Computed values

| crystal | space group | case | method | electron affinity (EA) [eV] |
|---|---|---|---|---|
| Cu2ZnSnS4 | I-42m | (110) surface, ending in Cu2S2 over ZnSnS2, from the bulk band edges | DFT (r2SCAN) | 5.4 |
| Cd2Mn3O8 | C2/m | (001) surface, ending in O over O and 2 Mn, from the bulk band edges | r2SCAN+U | 5.1 |